{"compound": "B4 ZnO", "system": "defect pair of a copper-for-zinc substitution and an aluminum-for-zinc substitution, charge +1, spin 1/2, about Cs symmetry, nucleus: Cu with 4 O at 1.92 to 2.18 Å, part of the defect and with the most spin", "method": "PBEsol on HSE06 geometries", "remark": "not checked against measurements", "⁶³Cu quadrupole coupling constant CQ [MHz]": 82.2}
{"compound": "amorphous InGaZnO4 with 6.9 OH per nm²", "system": "band of the antisymmetric C-H stretch of CH3 bonded to C (4 modes per cell) at the reacting site before the step O-AlMe(OiPr)* + H2O → O-Al(OH)(OiPr)* + CH4 (earlier: AlMe2(OiPr) monomer binds at O-H and loses Me as CH4), 1.2 nm² cell", "method": "DFT-PBEsol", "remark": "one small patch, and a learned potential made the glass", "d_avg of the bonds involved in the stretching mode [Å]": 1.104}
{"compound": "HCl + Zn(OH)(SeH)(H2O)2 → ZnCl(OH)(H2O)2 + SeH2 (in water)", "system": "1 mol dm⁻³ in pure water, undissociated forms, no explicit solvent", "method": "r2SCAN-D4/SMD//B3LYP-D4", "remark": "checked against only a few measurements", "ΔG_rxn at 25 °C [kJ/mol]": -41.9}
{"compound": "Nb in place of one Ti atom 2.2 Å below the TiN(100) surface", "method": "r2SCAN+rVV10 on rescaled rev-vdW-DF2 geometries", "remark": "the same calculation in rev-vdW-DF2 missed its lab check on pure metals; run without spin, though it may be magnetic", "ΔE_sub (Nb from Nb(s), Ti to Ti(s)) [eV]": 1.63}